First-principles data

underdense amorphous InGaZnO4 of density 5.53 g/cm³, O atom (bonded to 1 In, 1 Ga and 1 Zn; 3.94 Å from the defect) at an O vacancy (charge 0; the missing O was bonded to 3 In and 1 Ga; nearest metals In at 2.2 Å, Ga at 2.2 Å, In at 2.4 Å, In at 2.8 Å and In at 3.0 Å); LAK on r2SCAN geometries (remark: such values missed their lab check; a learned potential made the glass); ¹⁷O C_Q 4.58 MHz
amorphous InGaZnO_x (In/Ga/Zn molar ratio 4/2/3), O atom (bonded to 1 In and 2 Zn; to 1 In, 1 Ga and 2 Zn without the defect; 2.80 Å from the defect) at an O vacancy holding one H (charge +1; as H on metal; the missing O was bonded to 1 In, 1 Ga and 1 Zn; nearest metals Ga at 1.9 Å, Zn at 2.3 Å, In at 2.6 Å, Zn at 3.0 Å and In at 3.5 Å); LAK on r2SCAN geometries (remark: such values missed their lab check; a learned potential made the glass); ¹⁷O C_Q 3.36 MHz